{"compound": "rhombohedral Hg3ZnSe2Te2", "space_group": "R3m, No. 160", "system": "Hg_Se^{0} (next to 1 Hg and 3 Zn), 32 atoms per supercell, pure elements as reference", "method": "r2SCAN+D3(BJ)", "formation energy E_f [eV]": 2.56}
{"compound": "monoclinic Sc2TaNbO8", "space_group": "P2, No. 3", "system": "Y_Sc (site 2 of 2), 1 out of 4", "method": "HSE03", "calculated width of the largest electronic gap close to E_F [eV]": 5.051, "calculated electronic gap between occupied and empty levels [eV]": 5.051}
{"compound": "V2TiMoO8", "space_group": "Cmm2", "system": "(010) surface, 9.9 Å film", "method": "DFT (r2SCAN)", "mean nearest-neighbour distance [angstrom]": 1.867, "z_max − z_min of the slab's atomic positions [angstrom]": 9.058, "closest atom–atom distance [angstrom]": 1.764}
{"compound": "Ni5In", "space_group": "Cmmm", "method": "GAM", "magnetization M [Bohr magnetons per atom]": 0.29}
{"compound": "tetragonal V3Ga2", "space_group": "P4/mbm, No. 127", "method": "hybrid DFT (HSE06)", "N(E) within ~0.2 eV of E_F [states/eV per atom]": 0.388}
{"compound": "hexagonal Ca2Mg3Ag", "space_group": "P6_3/mmc, No. 194", "system": "(10-10) surface, film 15.8 angstroms in thickness", "method": "DFT (PBEsol)", "N(E) within ~0.2 eV of E_F [states/eV per atom]": 0.735}
{"compound": "hexagonal Zr5Pb3P", "space_group": "P6_3/mcm, No. 193", "system": "V_Pb^{0}, 36-atom simulation cell", "method": "DFT (r2SCAN)", "N(E) within ~0.4 eV of E_F [states/eV per atom]": 0.604}
{"compound": "Fr2RbNbTe4", "space_group": "I-42m", "method": "BEEF-vdW", "calculated electronic band gap [eV]": 1.28}